According to r2SCAN meta-GGA, SrPtGe in P213 (remark: metallic, and in good metals electrons carry most of the heat) has an electronic thermal conductivity by Wiedemann Franz at 300 K of 25 W/(m K), a bulk over shear modulus of 3.52, a longitudinal sound speed of 3.65 km/s, a transverse sound speed of 1.66 km/s, a mean sound speed of 1.87 km/s, a Debye temperature of 192 K and a minimum lattice thermal conductivity of 0.46 W/(m K). According to r2SCAN meta-GGA, AlInSr2 in Amm2 has a width of hyperbolic range of 0.70 eV and a mean interband ε2 from 800 to 2500 nm of 19.